Calculated properties

We ran r2SCAN on Rb4SeTe (R-3m) (-1.2% biaxial strain in the (11-20) plane) and found that its volume is 47.1 Å³/atom.